Formula & Space group & System & Functional & Remark & γ$_{surf}$ [J m⁻²] \\
\hline
KAsSeO$_6$(11-20) surface & P312 & 9.7 Å film & HSE & - & 0.5 \\
Ca5Ga & P4/mmm & (110) surface, 5.3 Å film & GGA-PBEsol & - & 0.6 \\
Nb$_2$W$_2$Mo(110) surface & Fmm2 & 7.8 Å film & HISS & doubtful: it includes the strain energy of another functional's geometry & 3.5 \\
R-Nb$_2$O$_5$(010) surface & C2/m & 7.6 Å film & HSE03 & doubtful: it includes the strain energy of another functional's geometry & 0.7 \\